DFT results

| compound | symmetry | theory | RPA energy of formation ΔEf [eV atom⁻¹] | RPA cohesive energy [eV atom⁻¹] | measured |
|---|---|---|---|---|---|
| rock-salt titanium carbide | Fm-3m | the RPA on formation and cohesion (on PBE's orbitals) | -0.92 | 6.63 | formation enthalpy -184.1 kJ/mol, or -0.95401 eV/atom (NaCl type, 298 K), cohesive energy 7.3 eV per atom (rock salt) |
| CuBS2 | I-42d | the RPA on formation and cohesion (on PBEsol's orbitals) | -0.48 | 4.01 | - |